Computed values

Formula, Case, Functional, Remark, "ΔE_r for passivation at E_F = (E_c + E_v)/2 of 4H-SiC (atoms exchanged with Cl2 molecules, negative = exothermic) [eV]", "Passivation energy ΔE_pass with HCl as precursor and 1/2 H2 as by-product (negative = exothermic), E_F at midgap of 4H-SiC [eV]"
ordinary C–C bond carrying an added Cl atom near the interface of SiO2 on the polar surfaces of 4H-SiC (model 4), "1.1 Å inside 4H-SiC from interface 1, SiO2/4H-SiC on the (0001) Si face", HISS, one site in one model; the passivant doesn't stay bonded at the defect; its depth differs with its charge; not checked against measurements, 1.13, 2.15